DFT results

amorphous Si40O40N18C10H14 cell representing SiOCN with 11 at.% H, reaction Si-O + H2S → Si-SH + H-O of one molecule with one Si-O bond, single representative site, bond length 1.66 Å, bond angle 120° at the leaving O, nearest neighbors 2 O, 1 N and 1 C for the attacked Si and 2 Si for the leaving O
functional: r2SCAN on r2SCAN+rVV10 geometries
remark: barely checked against measurements; the glass is a bond-switching model; probably about 0.2 eV too low, to judge by coupled cluster on molecules; the attacked bond doesn't fully break
E(TS) − E(free molecule) − E(empty glass): 2.86 eV
activation energy relative to the molecule's lowest-energy state next to the bond: 2.49 eV